Hg2Zn4S3Se3 [P1], neutral vacancy on the zinc sublattice (site 1 of 4), 24-atom supercell, referenced to the pure elements by PET-OMat-S (machine-learned potential) -> formation energy E_f 3.30 eV
Cu3SbTe4 [I-42m] by PET-OMAD-S (machine-learned potential) -> elastic stiffness constant C44 23.84 GPa, maximum phonon frequency at Γ (simulation cell) 187.0 cm-1, ν_VRH 0.359, vL (polycrystal) 3.528 km s⁻¹, aggregate shear-wave velocity VS 1.656 km s⁻¹, Debye temperature from elastic wave velocities 184.1 K
β′-molybdic anhydride by HSE12 -> theoretical widest gap in the density of states around EF 3.209 eV, theoretical energy gap between occupied and unoccupied states 3.209 eV [experiment: MoO3 (Pnma): optical gap 3.05 eV]
AsNbO4 [P-1], atomically thin sheet, 1-layer by HISS+SOC -> E_vac − E_CBM 2.78 eV